Calculated properties

Zn at the Σ7 (321)[-111] symmetric tilt grain boundary in bcc Mo, one solute atom per 0.93 nm²; RPBE (remark: the same calculation in r2SCAN missed its lab check); min E_seg vs. substitutional solute in bulk Mo (E_seg < 0: segregation favored): -0.56 eV